Within DFT-r2SCAN, TlGeI3 (Pm-3m) is found to have a harmonic mean of the directional hole effective masses of 0.029 m₀.
In experiments on AgBr (Fm-3m), the hole mass is 1.71 m_e (single crystal, polaron mass; one of two values from band anisotropy, cyclotron resonance), the shear modulus is 9 GPa (rocksalt), the Young's modulus is 24.7 GPa, the C11 is 56.3 GPa (cubic, single crystal, 298 K) and the C12 is 32.8 GPa (rock salt, single crystal). Within DFT-r2SCAN, B1 silver bromide is found to have a harmonic mean of the directional hole effective masses of 0.578 m₀, a polycrystalline shear modulus in the Voigt-Reuss-Hill approximation of 10.12 GPa, an isotropic Young's modulus in the Voigt–Reuss–Hill (VRH) scheme of 28.27 GPa, a stiffness matrix element C11 of 67.26 GPa and a stiffness matrix element C12 of 34.99 GPa.
SnSi2O6 (C222) (at p = 5 GPa) was studied in DFT-r2SCAN (remark: doubtful), where its harmonic mean of the directional hole effective masses equals 1.706 m₀.
Within DFT-r2SCAN, InCd2AlO5 (P63/mmc) is found to have a harmonic mean of the directional hole effective masses of 2.039 m₀.
Within DFT-PBE, ilmenite-type ZnSnO3 (R-3) (remark: doubtful) is found to have a harmonic mean of the directional hole effective masses of 2.530 m₀.
Within DFT-PBE, LiNaB2Cl8 (Amm2) (remark: doubtful) is found to have a harmonic mean of the directional hole effective masses of 2.696 m₀.
InGaAl2O6 (Cm) was studied in DFT-PBEsol, where its harmonic mean of the directional hole effective masses equals 2.634 m₀.
TiHfSrBaO6 (Pmmm) (ε_[001] = -1.5%, uniaxial) was studied in DFT-PBEsol, where its harmonic mean of the directional hole effective masses equals 1.212 m₀, its E_strain equals 2.612 meV atom⁻¹ and its uniaxial stress σ (positive in tension) equals -4.345 GPa.
When SnS (Pnma) is measured, the hole mass is 0.95 m_e (orthorhombic, density-of-states). Within optB88-vdW, herzenbergite (tin monosulfide) (remark: doubtful) is found to have a harmonic mean of the directional hole effective masses of 0.338 m₀.
ilmenite-type magnesium titanate (ε_[11-20] = -3%, uniaxial) was studied in DFT-PBE (remark: doubtful), where its harmonic mean of the directional hole effective masses equals 1.786 m₀.
Within DFT-PBE, NbTaAl2O8 (Immm) is found to have a harmonic mean of the directional hole effective masses of 1.703 m₀.
Within vdW-DF-cx, Sc2GaLaO6 (R3) (biaxially strained by -3.6% in the (10-10) plane) is found to have a harmonic mean of the directional hole effective masses of 1.721 m₀.
When unstrained GaP (F-43m) is measured, the hole mass is 0.6 m_e (weighted average). hexagonal gallium phosphide (ε_[11-20] = +1.6%, uniaxial) was studied in DFT-PBEsol, where its harmonic mean of the directional hole effective masses equals 0.254 m₀, its E_strain equals 2.054 meV atom⁻¹ and its uniaxial stress σ (positive in tension) equals 2.169 GPa.
Ca2SbTaO6 (I4/m) was studied in r2SCAN+D3(BJ), where its harmonic mean of the directional hole effective masses equals 0.369 m₀.
AlBN2 (P3m1) was studied in DFT-PBEsol, where its harmonic mean of the directional hole effective masses equals 0.954 m₀.
Within DFT-PBE, BiNbLi2O6 (R-3) is found to have a harmonic mean of the directional hole effective masses of 2.224 m₀.
In2GaAlP4 (P-4m2) (+1% biaxial strain in the (001) plane, other dimensions held) was studied in DFT (LDA), where its harmonic mean of the directional hole effective masses equals 0.184 m₀.
ZrHfCaSrO6 (F-43m) was studied in revTPSS (remark: doubtful), where its harmonic mean of the directional hole effective masses equals 1.229 m₀.
Within MS2, Zr3GeO8 (C2/m) is found to have a harmonic mean of the directional hole effective masses of 2.037 m₀.
Within DFT-PBE, HgMgTe2 (P63mc) (remark: doubtful: the gap is so narrow that the bands may be inverted) is found to have a harmonic mean of the directional hole effective masses of 0.096 m₀.
Sn3GeO4 (Cm) was studied in rev-vdW-DF2 (remark: doubtful), where its harmonic mean of the directional hole effective masses equals 2.099 m₀.
RbLiF2 (C2/c) was studied in PBE+D3(BJ) (remark: doubtful), where its harmonic mean of the directional hole effective masses equals 6.258 m₀.
Within DFT (LDA), SnSiO4 (I41md) is found to have a harmonic mean of the directional hole effective masses of 1.431 m₀.
MoWS4 (Pm) (biaxially strained by +0.75% in the (001) plane) was studied in PBE+D3(BJ), where its harmonic mean of the directional hole effective masses equals 0.638 m₀, its E_strain equals 1.612 meV atom⁻¹ and its mean in-plane normal stress in the tension-positive convention equals 2.133 GPa.
LuYAl2O6 (P4/mmm) (at 8 GPa) was studied in DFT-PBEsol, where its harmonic mean of the directional hole effective masses equals 0.718 m₀.
Within DFT-PBEsol, Ti2PbSrO6 (P4/mmm) (remark: doubtful) is found to have a harmonic mean of the directional hole effective masses of 1.334 m₀.
Within DFT-PBE, Al3YO6 (C2/m) (biaxially strained by -1.2% in the (001) plane) (remark: doubtful) is found to have a harmonic mean of the directional hole effective masses of 1.662 m₀.
Ge3Si3N8 (R3) was studied in DFT-PBEsol (remark: doubtful), where its harmonic mean of the directional hole effective masses equals 1.461 m₀.
Ga2PAs (Pm) (+2.4% biaxial strain in the (010) plane, other dimensions held) was studied in DFT (LDA), where its harmonic mean of the directional hole effective masses equals 0.109 m₀, its E_strain equals 13.87 meV atom⁻¹ and its mean in-plane normal stress in the tension-positive convention equals 4.349 GPa.
TiWO5 (Pm) (at 2.5 GPa) was studied in DFT-PBE, where its harmonic mean of the directional hole effective masses equals 1.863 m₀.
Experimentally, unstrained SiC (4H, P63mc) has a hole mass of 1 m_e (density-of-states). Within GFN1-xTB (tight binding), 4H-silicon carbide (biaxially strained by +1% in the (11-20) plane) is found to have a harmonic mean of the directional hole effective masses of 1.002 m₀, an E_strain of 3.163 meV atom⁻¹ and a mean in-plane normal stress in the tension-positive convention of 4.438 GPa.
Within revPBE, InScO3 (R32) (biaxially strained by +1% in the (0001) plane) is found to have a harmonic mean of the directional hole effective masses of 1.484 m₀.